{"compound": "2H delafossite AlCuO2", "system": "In incorporated on the Al sublattice (In_Al), 1/18 substitution", "method": "HISS", "calculated largest energy gap near the Fermi level [eV]": 4.362, "calculated ε(lowest unoccupied) − ε(highest occupied) [eV]": 4.362}
{"compound": "ZrCd", "space_group": "P4/nmm", "system": "(110) surface, 4.3 Å film", "method": "DFT-HSE06", "remark": "doubtful: it includes the strain energy of another functional's geometry", "specific surface energy [J/m²]": 1.31}
{"compound": "PtPd5", "space_group": "P-6m2", "method": "HSE12s", "electronic DOS in a window of about ±0.2 eV centered on the Fermi energy [states/eV per atom]": 1.553}
{"compound": "Ti7VSi8", "space_group": "Pmmm", "system": "Mn substituting for Ti (site 5 of 5), 1 in 14", "method": "optB86b-vdW", "remark": "doubtful: it includes the strain energy of another functional's geometry", "substitution energy [eV]": 0.91}